First-principles data

[HSE06] Ag7In3 (C2/m), (100) face, 14.6 Å slab: work function = 4.14 eV
[r2SCAN] Fe2CoNi2 (R-3m), (0001) face, 10.1 Å slab: work function = 4.68 eV
[r2SCAN] Fe5Pt2PdNi2 (Pmmm), (110) face, 4.3 Å slab: work function = 4.79 eV
[LDA] Ni2Sn3, slab model of the (0001) surface, ~12 Å thick: work function = 4.15 eV